First-principles data

* α-quartz SiO$_2$(10$\bar{1}$0) with 7.6 vicinal silanols per 100 Å², etch step (*O)3Si(OH) + HF(g) + NH3(g) → (*O)2SiF(OH) + *OH + NH3(g) (HF breaking the Si-O back bond, with NH3 as the proton's relay), supercell cross-section 1.31 nm²: RPBE//r²SCAN+rVV10 (remark: not checked against measurements; a proton is already shared or passed in the adsorbed state) energy change on co-adsorbing the two unreacted molecules (negative means bound) -0.96 eV
* amorphous Si3N4 with 4.3 NH2 and 4.3 NH per nm², etch step (*N)3Si(NH2) + HF(g) + HF(g) → (*N)2SiF(NH2) + *NH + HF(g) (HF breaking the Si-N back bond, with a second HF as the proton's relay), Si site with initial Si–N bond lengths of 1.73, 1.73, 1.79 and 1.79 Å, cell area 1.16 nm²: RPBE//r²SCAN+rVV10 (remark: not checked against measurements; a proton is already shared or passed in the adsorbed state; one patch of a glass that a learned potential made; one site of one small amorphous model; the surface is metastable, as it has a lower form) total co-adsorption energy of the two molecules in the initial state, negative for binding -1.14 eV